First-principles data

formula; system; method; perpendicular height of sulfur measured from the outermost atoms of the clean surface [Å]; d_min(S–Si) [Å]; d_min(S–Ti) [Å]; AIM atomic charge q_S [e]
atomic S on the Si/Ti-terminated C54-TiSi2(131) surface; axes a < b < c, 1.4 S atoms/nm², most stable site; rev-vdW-DF2; 1.48; 2.17; 2.47; -1.12